{"compound": "hexagonal SnNi2Te2", "space_group": "P63/mmc", "method": "r2SCAN+rVV10", "volume [Å³/atom]": 20.7}
{"compound": "rhombohedral Pd6Te", "space_group": "R-3m", "method": "r²SCAN", "volume [Å³/atom]": 15.9}
{"compound": "tetragonal Bi2Sr5OS", "space_group": "P4/mmm", "method": "r2SCAN+rVV10", "volume [Å³/atom]": 31.1}
{"compound": "In7SnBi2", "space_group": "P-1", "method": "r2SCAN+rVV10", "volume [Å³/atom]": 27.7}
{"compound": "cubic Np3TlK4O12", "space_group": "Im-3m", "method": "r²SCAN", "volume [Å³/atom]": 15.9}
{"compound": "TlBeGaCl4", "space_group": "P21/m", "method": "r2SCAN+rVV10", "volume [Å³/atom]": 24.5}
{"compound": "trigonal Sn2Au2CeBa", "space_group": "P-3m1", "method": "r²SCAN", "volume [Å³/atom]": 28.3}
{"compound": "tetragonal Ga12Hf3Sc", "space_group": "P4mm", "method": "r²SCAN", "volume [Å³/atom]": 16.8}